HfSi31 [I-43m] by r2SCAN => net moment 0.0 μB per atom